First-principles data

According to DD-PBE0 on HSE06 geometries, a Zn dopant on a Sn site in rutile SnO2 (charge -1, spin 1/2, about Cs symmetry, nucleus: Sn with 6 O at 1.99 to 2.16 Å, 2.16 Å from the atom with the most spin) (remark: the isotropic part lacks core polarization) has a ¹¹⁹Sn isotropic hyperfine parameter of 115 MHz and an axial component b of the tin-119 hyperfine tensor (A∥ = A_iso + 2b) of 6.16 MHz.